Crystal  Case  Theory  Remark  Formation energy for a defect charge of 0 [eV]
interstitial H near the Si₃N₄/Si(111) interface  0.6 Å deep into amorphous Si₃N₄ (interface 1), Q = +1 bonded to 1 N, Q = -1 bonded to 1 Si, Fermi level at the Si valence band maximum, with respect to H₂ molecules  HISS  one site in one model; its rebonding leaves an atom further out short of a bond; not checked against measurements  1.68